{"formula": "corundum (alumina)", "case": "complex of a La substitutional on Al and an Y substitutional on Al, charge -1, spin 1/2, about C1 symmetry, nucleus: Y with 7 O at 2.08 to 3.04 Å, part of the defect and with the most spin", "xc": "hybrid DFT (HSE06)", "remark": "hardly checked against measurements for such a metal; the orbital term is left out, and may be large; the isotropic part lacks core polarization", "A_iso(⁸⁹Y) [MHz]": -87.6, "⁸⁹Y dipolar hyperfine coupling constant T (A∥ = A_iso + 2T) [MHz]": -7.45}
{"formula": "rock salt GaN with Sr on 4.17% of the cation sites and Ti on 4.17% of the cation sites", "case": "stress-free, one quasi-random Ga44Sr2Ti2N48 cell", "xc": "r2SCAN+rVV10", "effective CN of N": 5.7, "mean N bond length [angstrom]": 2.112}
{"formula": "4H-silicon carbide", "sg": "#186", "case": "Ru substitutional on Si, 4H phase, 1×10²⁰ cm⁻³ defects on Si h sites, charge state +1, 1 unpaired spin each, without free-carrier scattering, orientationally averaged", "xc": "PBEsol (partly with r2SCAN force constants) + T-matrix and Boltzmann transport", "remark": "the same calculation in r2SCAN missed its lab check on dopants that give free carriers; the defect's scattering is probably a little low; leaves out scattering by the defect's spin or reorientation; rough, as its electronic state depends on the k-points; the force constants are rough; sensitive to a small gap between the defect's levels", "300 K lattice thermal conductivity with phonon MFPs boundary-limited to 20 nm [W m-1 K-1]": 24.2, "300 K lattice thermal conductivity with phonon MFPs boundary-limited to 100 nm [W m-1 K-1]": 49.3, "300 K lattice thermal conductivity with phonon MFPs boundary-limited to 1000 nm [W m-1 K-1]": 78.8}
{"formula": "Mn-doped ZnO (P63mc, 2.78% of Zn sites substituted, 1.2×10²¹ cm⁻³)", "case": "periodic dopants in charge state q = 0, undoped lattice parameters from r2SCAN, w/o SOC", "xc": "TASK on r2SCAN geometries", "remark": "not checked against measurements; the valence band edge is ill-defined", "majority-spin Mn d level centre in the valence band, measured from the valence-band maximum [eV]": -0.18, "bottom of the majority-spin Mn d level in the valence band (above the valence band edge) [eV]": -0.28, "upper edge of the Mn d states within the valence band in the majority-spin channel, referred to the VBM [eV]": -0.09, "filling fraction of the majority-spin Mn d level lying in the VB [%]": 100, "share on Mn of the majority-spin Mn d level in the valence band [%]": 42}
{"formula": "zinc-blende ZnS", "sg": "#216", "case": "complex of a Na substitutional on Zn and a S-site vacancy, most stable configuration of each charge state", "xc": "DFT (r2SCAN)", "remark": "not checked against measurements", "relaxation volume (charge state -1, electron reservoir at the VBM) [Å3]": -15.5, "ΔV_rel (q = -1, E_F = E_C) [Å3]": -24.9, "sensitivity of the defect formation energy to biaxial tensile strain in the (001) plane, charge state -1, electron chemical potential at the VBM [meV/%]": 61, "strain sensitivity of the defect formation energy under [110] uniaxial tensile stress, signed minimum over orientations (q = -1, Fermi level at VBM) [meV/%]": 9, "max. dE_f/dε over orientations (uniaxial stress ∥ [110], tensile ε > 0, q = -1, E_F = E_VBM) [meV/%]": 54}
{"formula": "rutile titanium dioxide", "case": "Tc substitutional on Ti, charge -1, spin 1, about D2h symmetry, nucleus: Ti with 6 O at 1.86 to 2.05 Å, 2.84 Å from the atom with the most spin, mean of 2 alike", "xc": "DD-PBE0 on HSE06 geometries", "remark": "hardly checked against measurements for such a metal; much of the isotropic part may be the PAW potential's error; the orbital term is left out, and may be large", "⁴⁷Ti isotropic hyperfine coupling constant [MHz]": -1.10}
{"formula": "(11-21)[1-100] symmetric tilt boundary in hexagonal close-packed Ti", "case": "laterally clamped tension normal to the boundary at 0 K, bicrystal with 36 sites, least width 5.1 Å, boundary spacing 13 Å, 450 eV energy cutoff, clean bicrystal length as gauge length, tension counted positive", "xc": "DFT (r2SCAN)", "remark": "a lower structure of the boundary may exist; the cell's two boundaries interact", "tensile stress at 18% strain [GPa]": 16.8, "tensile stress at 21% strain [GPa]": 17.6, "tensile stress at 24% strain [GPa]": 18.4, "tensile stress at 24.75% strain [GPa]": 17.3, "tensile stress at 25.5% strain [GPa]": 17.5, "tensile stress at 27% strain [GPa]": 17.0}
{"formula": "magnesium oxide", "case": "complex of a B substitutional on Mg and a Li substitutional on Mg, charge +1, spin 1/2, about Cs symmetry, nucleus: Mg with 6 O at 2.00 to 2.20 Å, 2.2 Å from the atom with the most spin", "xc": "hybrid DFT (HSE06)", "remark": "HSE06, which gave the structure, may spread the hole too far; the isotropic part lacks core polarization", "²⁵Mg principal hyperfine coupling constant of smallest magnitude [MHz]": 4.66, "principal value of A(²⁵Mg) with the second-largest magnitude [MHz]": 7.13, "principal value of A(²⁵Mg) with the greatest magnitude [MHz]": 7.13}
{"formula": "Q³ α-cristobalite SiO2(101) surface (4.9 SiOH nm⁻²)", "case": "band of the antisymmetric Hf-Cl stretch of Cl bonded to Hf (one mode per cell) at the reacting site after the step Sn-O-H* + HfCl4 → Sn-O-HfCl3* + HCl (earlier: SnCl4 binds at O-H and loses Cl as HCl, then H2O replaces the grafted group's Cl with OH, releasing HCl (three times)), simulation cell of 1.6 nm²", "xc": "r2SCAN+rVV10", "remark": "such values missed their lab check in r2SCAN+rVV10; the product may have lower forms; less sure, as it couples to atoms that were held", "harmonic wavenumber [1/cm]": 317}
{"formula": "the gas-phase insertion WH2Cp2 + SiF2 → WH(SiHF2)Cp2", "xc": "transition-state theory with Eckart tunneling on ωB97M-V//ωB97X-D3(BJ)", "remark": "this method missed its lab check on rates; may be far slower at low pressure", "base-10 logarithm of the high-pressure-limit probability of reaction per collision at 100 °C": -20.8, "base-10 logarithm of the high-pressure-limit probability of reaction per collision at 200 °C": -17.6, "base-10 logarithm of the high-pressure-limit probability of reaction per collision at 300 °C": -15.5, "base-10 logarithm of the high-pressure-limit probability of reaction per collision at 400 °C": -14.0}
{"formula": "the reaction O3* → O2* + O* on Ir(111) precovered with 2.9 PF3 per nm²", "case": "1.03 nm² cell", "xc": "RPBE//rev-vdW-DF2", "remark": "no saddle, as the path falls straight to the products; the top lies below the separated reactants or products", "height of the proposed path's energy maximum above the individually adsorbed products [eV]": 2.00, "E_max of the proposed path vs. gas-phase reactant [eV]": -1.60}
{"formula": "Ga_Ni defect 4.3 Å beneath the Al-terminated (100) surface of NiAl", "xc": "rev-vdW-DF2", "remark": "this method missed its lab check on pure metals; the clean slab may be magnetic; run without spin, though it may be magnetic", "substitution energy ΔE_sub (Ga source: GaH3 gas minus 3/2 H2, Ni sink: bulk ferromagnetic Ni) [eV]": 0.49}